Crystal, System, Method, Remark, Total-energy difference relative to the preferred form with mm2 site symmetry [eV], Interatomic distance from O averaged over its first nearest neighbors (1NN) [Å], Shortest O nearest-neighbor distance [Å], Largest first-shell O–neighbor separation [Å], Displacement of the O atom from its ideal lattice site [Å]
3C-SiC (space group F-43m) doped with 3.0×10²¹ cm⁻³ O occupying 6.25% of the Si sites, "periodic array of neutral dopants, at the undoped r2SCAN lattice, lowest competing form, site symmetry 3m", DFT (r2SCAN), not checked against measurements, 0.41, 2.001, 1.501, 2.168, 0.34